Calculations on tetragonal C1 In2 Ni6 (P4/mmm) with DFT (r2SCAN) yield a real part of the dielectric function at 633 nm of -3.8 and an ε_2 at 633 nm of 14. With DFT (r2SCAN), we obtain for tetragonal Mo1 Pd1 Zr2 (P4/mmm) a real part of the dielectric function at 633 nm of 0.52 and an ε_2 at 633 nm of 25. Calculations on monoclinic Ge1 La2 Pt5 (Cm) with DFT (r2SCAN) yield a real part of the dielectric function at 633 nm of -0.35 and an ε_2 at 633 nm of 18. With DFT (r2SCAN), we obtain for trigonal Ca1 Ga2 Pd2 Y1 (P-3m1) a real part of the dielectric function at 633 nm of -7.0 and an ε_2 at 633 nm of 6.8. Calculations on orthorhombic Ni1 Pd1 Y2 (Pmc2_1) with DFT (r2SCAN) yield a real part of the dielectric function at 633 nm of -2.7 and an ε_2 at 633 nm of 18. With DFT (r2SCAN), we obtain for orthorhombic Nb14 Sb1 Sn1 (Cmmm) a real part of the dielectric function at 633 nm of -5.9 and an ε_2 at 633 nm of 25. Calculations on hexagonal Al3 Cu1 Hf2 (P6_3/mmc) with DFT (r2SCAN) yield a real part of the dielectric function at 633 nm of 3.1 and an ε_2 at 633 nm of 23. Calculations on Sr2Au (Pnnm) with DFT (r2SCAN) yield a real part of the dielectric function at 633 nm of -9.5 and an ε_2 at 633 nm of 10. Calculations on monoclinic Ba1 Bi4 Sr1 (Pm) with r²SCAN+rVV10 yield a real part of the dielectric function at 633 nm of 4.1 and an ε_2 at 633 nm of 23. With r²SCAN+U, we obtain for orthorhombic Bi1 Mn2 O8 Pt1 (Cmmm) a real part of the dielectric function at 633 nm of 5.5 and an ε_2 at 633 nm of 3.6. Calculations on BaLaNi2 (Amm2) with DFT (r2SCAN) yield a real part of the dielectric function at 633 nm of -0.13 and an ε_2 at 633 nm of 17. With DFT (r2SCAN), we obtain for monoclinic Ir1 Ru1 Te4 (P2/m) a real part of the dielectric function at 633 nm of 20 and an ε_2 at 633 nm of 14. With DFT (r2SCAN), we obtain for tetragonal Mo2 Ti1 V1 (P4/mmm) a real part of the dielectric function at 633 nm of -1.2 and an ε_2 at 633 nm of 24. With DFT (r2SCAN), we obtain for tetragonal Ru1 Ta2 V1 (P4/mmm) a real part of the dielectric function at 633 nm of 1.3 and an ε_2 at 633 nm of 22. Calculations on Co2NiRh (I-4m2) with DFT (r2SCAN) yield a real part of the dielectric function at 633 nm of -8.4 and an ε_2 at 633 nm of 29. With DFT (r2SCAN), we obtain for orthorhombic Ag2 La3 Rh2 Si4 (Immm) a real part of the dielectric function at 633 nm of 3.3 and an ε_2 at 633 nm of 13.